Computed values

formula  symmetry  theory  density of states at the Fermi level [per eV per atom]
LaTa2N4  Cmcm  r²SCAN  0.18
HfPt₆Sb  P4/mmm  r²SCAN  0.41
BaRh₃In₂  P6/mmm  r²SCAN  0.52
Pd5Au6Bi  Immm  r²SCAN  0.31